α-cristobalite SiO2(101) with 4.9 Q³ silanols/nm², C atom (in a molecule with no bond to the surface; bonded to 3 H and N; one of 4 alike) of intact adsorbed Hf(NEtMe)4, adsorption density 0.61 nm⁻² by PBEsol ΔSCF on r2SCAN+rVV10 geometries (remark: not checked against measurements; at best metastable, as a reacted form is lower) → core-level C 1s binding-energy shift (relative to C bonded to 3 H and N in gaseous Hf(NEtMe)4) 0.03 eV
(0001) face of ruthenium with 25% of its hcp hollows filled by oxygen in a 2×2 superstructure, C atom (bonded to 3 H and N; C-N 1.41 Å; one of 2 alike) of intact adsorbed SiMe2(NMe2)2, adsorption density 0.99 nm⁻² by PBEsol ΔSCF on r2SCAN+rVV10 geometries (remark: not checked against measurements) → core-level C 1s binding-energy shift (relative to C bonded to 3 H and N in gaseous SiMe2(NMe2)2, after adding the adsorbate-free surface's work function) -0.64 eV
bare (001) surface of C54-TiSi2, C atom (bonded to 3 H and C; 3.4 Å above the adsorbate-free surface's top heavy atom) of intact adsorbed AlEt3, adsorption density 0.64 nm⁻² by RPBE ΔSCF on r2SCAN+rVV10 geometries (remark: not checked against measurements; the thin slab distorts; the surface is metastable, as it has a lower form) → core-level C 1s binding-energy shift (relative to C bonded to 3 H and C in gaseous AlEt3, after adding the adsorbate-free surface's work function) -1.58 eV
hydroxylated monoclinic HfO2(-111), with 2.3 terminal OH and 2.3 bridging OH per nm², C atom (in C7H9Ru; bonded to 3 H and C) of the adsorbed product of the step O-H* + Ru(EtCp)2 → O-Ru(EtCp)* + EtCpH, coverage 0.76 per nm² by PBEsol ΔSCF on r2SCAN+rVV10 geometries (remark: not checked against measurements; the product may have lower forms) → core-level C 1s binding-energy shift (relative to C bonded to 3 H and C in gaseous Ru(EtCp)2) -0.51 eV
a-Al2O3 functionalized with OH at 7.2 groups/nm², C atom (bonded to 3 H and F) of intact adsorbed CH3F, adsorption density 0.90 nm⁻² by r2SCAN ΔSCF on r2SCAN+rVV10 geometries (remark: not checked against measurements; one small patch, and a learned potential made the glass; the surface is metastable, as it has a lower form; less sure, as electrons probably drifted into a level that the hole pulls down) → core-level C 1s binding-energy shift (relative to C bonded to 3 H and F in gaseous CH3F) -0.34 eV, final-state (screening) part of the C 1s shift (relative to C bonded to 3 H and F in gaseous CH3F) -1.16 eV
pristine Ir(111), C atom (in C9H15Pt; bonded to H, 2 C and Pt, and to Ir of the surface; one of 2 alike) of the adsorbed product of the step Pt(MeCp)Me3 → C9H15Pt* + H* (Pt(MeCp)Me3 dissociates at a C-H bond of the ring's methyl), adsorption density 0.98 nm⁻² by RPBE ΔSCF on r2SCAN+rVV10 geometries (remark: not checked against measurements; the product may have lower forms) → core-level C 1s binding-energy shift (relative to C bonded to H, 2 C and Pt in gaseous Pt(MeCp)Me3, 1.43, 1.43 and 2.33 Å from its heavy neighbours, after adding the adsorbate-free surface's work function) 0.11 eV
bare W(110), C atom (bonded to H, N and C, and to W of the surface; one of 2 alike) of intact adsorbed 1,3-dimethylimidazol-2-ylidene, coverage 0.88 per nm² by RPBE ΔSCF on r2SCAN+rVV10 geometries (remark: not checked against measurements) → core-level C 1s binding-energy shift (relative to C bonded to H, C and N in gaseous IMe, after adding the adsorbate-free surface's work function) -0.86 eV
p(2×2) asymmetric-dimer reconstruction of clean Si(100), C atom (bonded to 3 H and C; C-C 1.53 Å; one of 2 alike) of intact adsorbed AlEt3, adsorption density 0.85 nm⁻² by PBEsol ΔSCF on r2SCAN+rVV10 geometries (remark: not checked against measurements; at best metastable, as a reacted form is lower) → core-level C 1s binding-energy shift (relative to C bonded to 3 H and C in gaseous AlEt3) -1.45 eV